First-principles data

1. amorphous form of AlF3, top Al atom (originally bonded to 5 F) carrying 3 Me2amd (the surface has 3 F fewer; Me2amd = N,N'-dimethylacetamidinate), 1.39 nm^2 surface supercell: r2SCAN+rVV10 (remark: a state may be metastable; one site of one small amorphous model) Bader charge of the Al atom 2.55 e, total Bader charge of the ligands -2.32 e, outward displacement of the Al atom 1.48 Å, length of the Al atom's shortest bond to the surface 1.81 Å, number of the Al atom's remaining bonds to the surface 1